Simulation summary

- Nb5V (010) surface (C2/m), t_film = 6.8 Å: r2SCAN (remark: doubtful) density of states within about 0.2 eV of the Fermi level 1.234 states/eV per atom
- Ga5Al2Sb7 (R3m), neutral Ga-on-Sb antisite (site 1 of 7), 42-atom cell: r2SCAN mean outward shift of the defect site's first shell of neighbours -0.174 Å, largest shift of a host atom 0.185 Å
- ordered Al3Te3.5Se0.5 (Pm): rev-vdW-DF2 energy of formation -0.40 eV per atom
- Ti6CrGa5 (Immm): r2SCAN density of states within about 0.4 eV of the Fermi level 0.736 states/eV per atom
- CdHg3Se2Te2 (11-20) surface (R3m), t_film = 8.9 Å: PBEsol surface energy 0.18 J/m²
- Hf3Te2 (I4/mmm): r²SCAN+rVV10 density of states within about 0.4 eV of the Fermi level 0.506 states/eV per atom
- Rh3Sn (P63/mmc): LDA (remark: doubtful: it includes the strain energy of another functional's geometry) energy of formation -0.25 eV per atom
- Rb2HgO2 (110) surface (I4/mmm), t_film = 8.7 Å: HSE12s+SOC (remark: doubtful: it includes the strain energy of another functional's geometry) surface energy 0.16 J/m²